First-principles data

## RbScVCl6 in #163
r²SCAN+U+rVV10 results
avg. Bader vol. (Rb): 28.3 Å³
avg. Bader vol. (Sc): 9.6 Å³
avg. Bader vol. (V): 11.3 Å³
avg. Bader vol. (Cl): 31.6 Å³

## Rb3K3HgBr8 in #166
r²SCAN+rVV10 results
calculated smallest direct gap including spin–orbit coupling (SOC): 2.67 eV

## CaLaMg2 in #123
DFT-r2SCAN results
La 5d electron count per atom (filled states): 2.9
barycentre of the filled part of the La 5d band referenced to the Fermi energy: -1.13 eV
La 4f electron count per atom (filled states): 0.1
barycentre of the filled part of the La 4f band referenced to the Fermi energy: -0.56 eV

## SrSnB12 in #225
DFT-r2SCAN results
ΔH_f: -0.16 eV/atom

## Y2RhAuGa4 in #38
DFT-r2SCAN results
main component V_zz of the EFG tensor at Rh: 4.48 ×10²¹ V/m²
electric field gradient asymmetry η at the rhodium nucleus: 0.79

## Y2PtAl3 in #194
DFT-r2SCAN results
main component V_zz of the EFG tensor at Y: 2.15 ×10²¹ V/m²
electric field gradient asymmetry η at the yttrium nucleus: 0.00
main component V_zz of the EFG tensor at Al: 1.23 ×10²¹ V/m²
electric field gradient asymmetry η at the aluminum nucleus: 0.62
magnitude of the Al quadrupole coupling constant: 4.37 MHz
highest NQR transition frequency for Al: 1.23 MHz

## YVSi in P4/nmm
DFT-r2SCAN results
D(E_F): 0.41 per eV per atom

## Cr(Se2O5)(HSeO3) in P21/c
r²SCAN+U results
electron density-of-states effective mass: 5.6 m_e
conduction-band effective DOS at 300 K: 3.4e+20 cm^-3
energy difference from the first conduction band to the next with the same spin: 0.10 eV
m_h*: 14 m_e
hole density-of-states effective mass: 12 m_e
300 K effective density of valence-band states N_V: 1e+21 cm^-3

## CaPt2Al9 in #141
DFT-r2SCAN results
unscreened Drude plasma energy: 3.30 eV
unscreened plasma energy (minimum over polarisation directions): 2.19 eV
energy of the lowest plasmon mode: 16.66 eV
plasmonic quality factor −ε_1/ε_2 at 633 nm: 0.30
solar absorptance at zero transmittance: 32 %
T_vis of a 10 nm film: 15 %

## TcAl12 in #204
DFT-r2SCAN results
elastic shear modulus: 82.3 GPa
Young's modulus: 195 GPa
negative ratio of transverse to axial strain: 0.18
density: 3.35 g cm⁻³
bulk modulus B: 103 GPa
universal anisotropy: 0.02

## Cu(PF6)F in Imma
r²SCAN+U results
net magnetization: 0.00 μB per atom

## C3H10Cl2N2 in P21/c
r²SCAN+rVV10 results
E(VB) − E(VB−1): 0.00 eV